Calculated properties

| Formula | Symmetry | Method | Tuned SR EXX fraction [%] | Spread Ω of the Wannier function used in the optimal tuning [Å²] |
|---|---|---|---|---|
| elpasolite Rb2NaAlF6 | - | an optimally tuned hybrid (PBE-based) | 45.8 | 0.87 |
| Sb2(HPO3)3 | P-1 | an optimally tuned hybrid (PBE-based) | 30.6 | 0.86 |
| Cs2LaIO6 | Fm-3m | an optimally tuned hybrid (PBE-based) | 24.1 | 1.91 |
| cubic sodium thallium indium fluoride NaTl2InF6 | Fm-3m | an optimally tuned hybrid (PBE-based) | 62.9 | 1.84 |
| rhombohedral Ba2BiTaO6 | - | an optimally tuned hybrid (PBE-based) | 21.9 | 1.40 |
| hexagonal lithium strontium arsenide LiSrAs | P-62m | an optimally tuned hybrid (PBE-based) | 30.8 | 3.47 |
| alpha-Rb2Te | Pnma | an optimally tuned hybrid (PBE-based) | 44.7 | 3.35 |
| tetragonal cesium rubidium potassium fluoride Cs2Rb2KF5 | P42/m | an optimally tuned hybrid (PBE-based) | 42.8 | 1.29 |
| cubic Tl2BrCl | Fm-3m | an optimally tuned hybrid (PBE-based) | 36.4 | 2.70 |
| layered perovskite Sr2Nb2O7 | Cmc21 | an optimally tuned hybrid (PBE-based) | 22.7 | 1.26 |
| monoclinic HfTaO3N | P21 | an optimally tuned hybrid (PBE-based) | 17.4 | 1.91 |
| tetragonal Ba3In2O5Cl2 | I4/mmm | an optimally tuned hybrid (PBE-based) | 22.7 | 1.43 |
| tetragonal WOCl3 | P-421m | an optimally tuned hybrid (PBE-based) | 26.6 | 7.72 |
| tetragonal LaZnPO | P4/nmm | an optimally tuned hybrid (PBE-based) | 20.2 | 3.59 |
| BaGa2GeS6 | P1 | an optimally tuned hybrid (PBE-based) | 29.7 | 2.32 |
| LuBiSe3 | P21/m | an optimally tuned hybrid (PBE-based) | 31.9 | 2.58 |
| tetragonal thallium indium selenide TlInSe2 | I-4m2 | an optimally tuned hybrid (PBE-based) | 26.9 | 2.79 |
| CsPaS3 | Pm-3m | an optimally tuned hybrid (PBE-based) | 25.6 | 2.66 |
| orthorhombic thallium lead iodide TlPbI3 | Cmcm | an optimally tuned hybrid (PBE-based) | 39.0 | 3.11 |
| CsTlHfO3 | Cmcm | an optimally tuned hybrid (PBE-based) | 25.2 | 1.43 |
| orthorhombic calcium cadmium phosphide Ca2CdP2 | Cmc21 | an optimally tuned hybrid (PBE-based) | 22.6 | 3.16 |
| TlAuF4 | P4/mbm | an optimally tuned hybrid (PBE-based) | 60.0 | 2.02 |
| YBr3 | R-3 | an optimally tuned hybrid (PBE-based) | 47.8 | 1.75 |
| monoclinic thallium yttrium bromide Tl3YBr6 | P21/c | an optimally tuned hybrid (PBE-based) | 43.6 | 2.77 |
| tetragonal sodium copper telluride NaCuTe | P4/nmm | an optimally tuned hybrid (PBE-based) | 33.8 | 3.18 |
| Na2HgO2 | I4/mmm | an optimally tuned hybrid (PBE-based) | 24.0 | 0.99 |
| CsLa2CuS4 | Cmcm | an optimally tuned hybrid (PBE-based) | 33.5 | 2.50 |
| LiBiSe2 | P-3m1 | an optimally tuned hybrid (PBE-based) | 23.0 | 3.61 |
| rhombohedral potassium silver palladium bromide KAgPdBr6 | R3 | an optimally tuned hybrid (PBE-based) | 35.4 | 1.66 |
| orthorhombic potassium cadmium oxide K2CdO2 | Pbcn | an optimally tuned hybrid (PBE-based) | 22.4 | 1.31 |
| orthorhombic Cs2TeSe4 | Cmcm | an optimally tuned hybrid (PBE-based) | 28.0 | 2.69 |
| cubic barium hafnium tin oxide Ba2HfSnO6 | Fm-3m | an optimally tuned hybrid (PBE-based) | 25.0 | 1.41 |